Calculated properties

With r²SCAN+rVV10, we obtain for the (010) surface of HgZnTe2 (space group Pmc21) (ending in HgTe over Zn) a tensile surface stress averaged over directions of 0.3 N/m. Calculations on Sr2CoB2O6(001) (space group C2/m, No. 12) (Sr termination above 2 O) with r²SCAN+U yield a tensile surface stress averaged over directions of 0.3 N/m. Calculations on Ir2La6O(010) (space group P2_1/c, No. 14) (La termination above La and Ir) with r2SCAN meta-GGA yield a tensile surface stress averaged over directions of 0.5 N/m. Calculations on Ru2CaGe2(101) (space group I4/mmm, No. 139) (Ge termination above Ru) with r2SCAN meta-GGA yield a tensile surface stress averaged over directions of 0.1 N/m.